r²SCAN+rVV10 gives a Bi dopant on a Sn site (Bi_Sn) in Cd2HfSnO6 (space group R3) (1/4 substitution) (remark: doubtful) a net μ_spin per cell of 0.926 Bohr magnetons. DFT-PBEsol predicts that the (100) face of SrCaGe (space group P4/nmm) (slab thickness = 17.1 Å) has a CBM depth below vacuum of 2.71 eV. DFT (r2SCAN) predicts that N substituting for O in IrO2 (space group Pa-3) (1 in 16) has a cell length a of 4.900 Å, an average nearest-neighbor distance at the 3-coordinate dopant site of 1.950 Å and a relative change in volume per atom of -0.138 %. DFT (r2SCAN) gives Hf5ZrS3 (space group R3) a cell volume per atom of 19.5 Å³/atom. N12 predicts that the (110) face of Pb6S5 (space group C2/m) (slab thickness = 11.8 Å) has a WF of 2.83 eV. DFT (r2SCAN) predicts that a vanadium dopant on a Cd site in chalcopyrite CdSiAs2 (space group I-42d) (1/8 substitution) has a net μ_spin per cell of 3.002 Bohr magnetons and a maximum local spin moment of 2.510 Bohr magnetons. DFT (LDA) gives the (010) surface of AgInZrTe3 (space group P21/m) (6.1 Å film) a WF of 4.93 eV. sX-LDA gives the (100) surface of AgIBr2 (space group C2/m) (11.0 Å film) a CBM depth below vacuum of 5.28 eV. mBEEF predicts that the (100) surface of CsNa2H3 (space group Immm) (8.2 Å film) has a CBM depth below vacuum of 0.86 eV. optB88-vdW gives a neutral vacant Ti site (Va_Ti) (10-fold site) in Ti2RhNiSb2 (space group R3m) (24-atom supercell, elemental reference states) (remark: doubtful: it includes the strain energy of another functional's geometry) a defect formation energy of -0.40 eV. hybrid DFT (HSE06) predicts that the (11-20) face of PtNi3Cu2Al4 (space group P3m1) (slab thickness = 4.0 Å) (remark: doubtful: it includes the strain energy of another functional's geometry) has a specific surface energy of 1.53 J/m^2. hybrid DFT (HSE06) predicts that the (100) face of SrAg4Ge2 (space group Cmmm) (slab thickness = 8.8 Å) (remark: doubtful) has a density of states within about 0.2 eV of the Fermi energy of 0.328 states/eV per atom.